[r2SCAN] ScTa5Ru6 (Cmmm): Sc-site V_zz = 0.21 ×10²¹ V/m², asymmetry parameter of the electric field gradient at Sc = 0.27, Sc quadrupolar coupling constant C_Q (absolute value) = 1.12 MHz, highest Sc NQR frequency = 0.237 MHz